First-principles data

The reaction N-H* + SiH3(NiPr2) → N-SiH3* + HNiPr2 (first ligand exchange) on amorphous Si3N4 with 4.3 NH2 and 4.3 NH per nm² (1.16 nm² cell) was studied in transition-state theory on r2SCAN+rVV10 (remark: this method missed its lab check on barriers; its edge-sharing tetrahedra may be unusually reactive; one patch of a glass that a learned potential made), where its log10(k/s⁻¹) from the adsorbed state at 100 °C equals -2.3, its log10(k/s⁻¹) from the adsorbed state at 200 °C equals 0.9, its log10(k/s⁻¹) from the adsorbed state at 300 °C equals 2.9 and its log10(k/s⁻¹) from the adsorbed state at 400 °C equals 4.3.
Within transition-state theory on RPBE//r2SCAN+rVV10, the reaction O-W(NtBu)2(NMe2)* + H → O-W(NtBu)2* + HNMe2 (ligand's removal by a hydrogen atom; following O-H* + W(NtBu)2(NMe2)2 → O-W(NtBu)2(NMe2)* + HNMe2; the grafted W is bonded to one O of the surface) on (101) face of α-cristobalite (SiO2) bearing 4.9 single silanols (≡Si–OH) per square nanometre (calculated in a cell of 1.63 square nanometers) (remark: not checked against measurements; the surface has already gained unpaired spins) is found to have a log10(k/s⁻¹) from the adsorbed state at 100 °C of 8.3, a log10(k/s⁻¹) from the adsorbed state at 200 °C of 9.3, a log10(k/s⁻¹) from the adsorbed state at 300 °C of 10.0 and a log10(k/s⁻¹) from the adsorbed state at 400 °C of 10.5.
The reaction AsH2C(CH3)3(g) → AsHC(CH3)3* + H* (dissociative adsorption; AsHC(CH3)3 goes to the Ga atom and H to the As atom) at two bonded surface atoms (bare Ga and bare As) on clean (2×2)-reconstructed GaAs(111)A surface (cell cross-section 1.66 nm² parallel to the surface) was studied in transition-state theory on rev-vdW-DF2//r2SCAN+rVV10 (remark: r2SCAN+rVV10 missed its lab check on barriers), where its log10(k/s⁻¹) from the adsorbed state at 400 °C equals 4.9, its log10(k/s⁻¹) from the adsorbed state at 550 °C equals 6.4 and its log10(k/s⁻¹) from the adsorbed state at 700 °C equals 7.4.
Within transition-state theory on HSE06-D3(BJ)//r2SCAN+rVV10 with a ωB97M-V cluster correction, the reaction SiH3(g) + H* → SiH4(g) (abstraction by a radical) at a surface Si atom that is rebonded to a step on H-covered Si(001)-2×1 with rebonded SB steps (4.73 nm² cell) (remark: r2SCAN+rVV10 missed its lab check on barriers; a barrierless path may exist; the surface has already gained unpaired spins) is found to have a log10(k/s⁻¹) from the adsorbed state at 400 °C of 10.8, a log10(k/s⁻¹) from the adsorbed state at 600 °C of 11.8 and a log10(k/s⁻¹) from the adsorbed state at 800 °C of 12.4.